Simulation summary

La3ScO6 in R-3 by r2SCAN → average volume per atom 16.5 A^3/atom
Fe7PtN2 (iron platinum nitride) in No. 123 by r2SCAN → crystal density 9.15 g/cm^3, decomposition energy (negative if stable) 18 meV atom⁻¹, E_coh 4.93 eV per atom, DOS at the Fermi level 0.44 per eV per atom
Ca1 Ge1 Te2 in No. 166 by HSE06 → average volume per atom 29.8 A^3/atom
Ca5Pd6Ge6 (calcium palladium germanide) in No. 229, (110) surface plane by r2SCAN → surface energy 1.20 J m⁻²
CaGa2Te4 (calcium gallium telluride) in No. 66 by r2SCAN → crystal density 5.13 g/cm^3, decomposition energy (negative if stable) 28 meV atom⁻¹, E_coh 3.22 eV per atom
Ta3Si in P42/n by r2SCAN → average volume per atom 16.8 A^3/atom
BeZnSn2As4 (beryllium zinc tin arsenide) in No. 82, temperature: 300, bands: hse06, carriers: electrons, doping: 19 by r²SCAN's bands fitted to HSE06's (with spin-orbit coupling) → band-gap energy of the bands employed, from HSE06 with spin-orbit coupling (SOC) 1.09 eV
rock-salt CdS in Fm-3m, (311) surface by r²SCAN+rVV10 → surface energy 0.72 J m⁻²
S3 Sb1 Sc1 in No. 62, temperature: 300 by r²SCAN+rVV10 → c-axis κ_lat at 300 K from first-principles Boltzmann transport (r²SCAN) 1.12 W m⁻¹ K⁻¹
orthorhombic ZrMo2O8 by r²SCANh → formation energy -2.51 eV per atom
Mg3Ag6Zn in P21/m by r2SCAN → formation energy -0.14 eV per atom
beta-InSe by optB86b-vdW → crystal density 5.38 g/cm^3, decomposition energy (negative if stable) -15 meV atom⁻¹ [lab value: density 5.55 g/cm³ (hexagonal)]
(110)-oriented cubic perovskite SrFeO3 surface by r2SCAN → workfunction 5.78 eV
Ba4P2O in Pbca, temperature: 300 by Boltzmann equation in r²SCAN+rVV10 → mean phonon Γ/ω (r2SCAN+vdW, 300 K) 50.3 %
Na3InO3 (sodium indium oxide) in No. 2 by r2SCAN → B0 48 GPa
Lu2Mo3O12 in Pbcn by r2SCAN → B0 31 GPa
BaZn2O3 (barium zinc oxide) in No. 36 by r²SCAN+rVV10, harmonic → lowest Γ-point optical phonon frequency (r2SCAN, negative if imaginary) 62 cm⁻¹, r2SCAN frequency of the highest-lying Γ phonon before the LO-TO correction 591 cm⁻¹, r2SCAN minimum phonon frequency ω_min over cell-doubling modes (< 0 if imaginary) -22 cm⁻¹, phonon ω_min (r2SCAN, negative if imaginary, else 0) -22 cm⁻¹, upper limit of the r2SCAN phonon spectrum 599 cm⁻¹
(10-1)-oriented As2 O1 S2 surface in No. 2 by r²SCAN+rVV10 → surface energy 0.18 J m⁻²
wurtzite GaN in P63mc by a calculation of effective masses (r²SCAN on HSE06's structure, without spin-orbit coupling) → electron DOS mass 0.19 m0, hole density-of-states effective mass 2.54 m0, avg. mh* 1.52 m0, smallest splitting between the lowest and next conduction bands near the conduction band minimum 2.37 eV, electron effective mass in the lightest direction 0.18 m0, electron effective mass in the heaviest direction 0.20 m0 [lab value: hole mass 0.8 m_e (wurtzite), electron mass 0.2 m_e (wurtzite, at band edge)]
BaSr2O3 (barium strontium oxide) in No. 164 by PBE0 → average volume per atom 18.4 A^3/atom
Cs2Bi8Se13 (cesium bismuth selenide) in No. 11 by r²SCAN+rVV10 → crystal density 6.87 g/cm^3, decomposition energy (negative if stable) 2 meV atom⁻¹, E_coh 3.11 eV per atom
MnFeCl4 (manganese iron chloride) in No. 166 by HSE06, on the structure from r²SCAN+U+rVV10, of the electrons alone, at long wavelengths → HSE06 refractive index 1.804, Δn (HSE06) 0.168
ordered FeGa0.2Al0.8 in No. 123 by r²SCAN+DMFT at 600 K with a fixed double counting, paramagnetic, with an assumed rate for phonons → electrical resistivity at 600 K from dynamical mean-field theory 99 μΩ cm, DMFT thermopower in the paramagnetic state at 600 K -7 μV K⁻¹
La6WO12 (lanthanum tungsten oxide) in No. 148 by derived from first-order quasi-harmonic phonons in HSE06 (with r²SCAN's k-mesh correction) → HSE06 thermoelastic relaxation strength Δ at 300 K 15.44 parts per thousand
RbAuTe2 (rubidium gold telluride) in No. 127, (201) surface plane by r²SCAN+rVV10 → surface energy 0.34 J m⁻²
chalcopyrite NaPN2 in I-42d by r²SCANh → theoretical energy band gap 6.10 eV
Sc4GaS3 (scandium gallium sulfide) in No. 166 by r2SCAN → magnetization M 0.00 Bohr magnetons per atom
Mg3NiO4 (magnesium nickel oxide) in No. 221, temperature: 600 by HSE06 (remark: without scattering by spins) → lattice thermal conductivity along the most conductive direction at 600 K from the Boltzmann transport equation with HSE06 16.69 W m⁻¹ K⁻¹, orientation-averaged phonon thermal conductivity at 600 K excluding phonon-isotope scattering (BTE with the HSE06 hybrid functional) 17.02 W m⁻¹ K⁻¹, 600 K lattice thermal conductivity (LTC) along a from the Peierls–Boltzmann equation using HSE06 16.69 W m⁻¹ K⁻¹, HSE06 phonon thermal conductivity in the b direction at 600 K from Boltzmann transport theory 16.69 W m⁻¹ K⁻¹, lattice thermal conductivity along the c axis at 600 K (BTE, HSE06) 16.69 W m⁻¹ K⁻¹
Sb3 Te2 in No. 166 by r²SCAN+rVV10, with independent particles → film extinction coefficient at 248 nm 1.94, film RI at 248 nm 0.89
Ti8O13 (titanium oxide) in No. 148, (21-34) surface plane by r2SCAN → surface energy 0.87 J m⁻²
Ge2 Te1 in No. 63 by r²SCAN+D4 → formation energy 0.00 eV per atom
LiZnInF6 (lithium zinc indium fluoride) in No. 150 by r2SCAN → formation energy -2.80 eV per atom